Simulation summary

wurtzite InN in #186, +1.8% shear deformation between [1-100] and [11-20] by DFT-PBEsol => elastic strain energy 0.821 meV per atom, shearing stress (τ) 0.958 GPa
orthorhombic Pb3SnC2Ge2 in #25, biaxially strained by -1.6% in the (001) plane by DFT-r2SCAN (remark: without LO-TO splitting) => ω_max(Γ) 479 cm^-1
InAlSn2 in P4/mmm by DFT-PBEsol => formation energy 0.1 eV atom⁻¹
rhombohedral Sn2CdSrO6 in #146 by DFT (LDA) (remark: doubtful: it includes the strain energy of another functional's geometry) => formation energy -2.1 eV atom⁻¹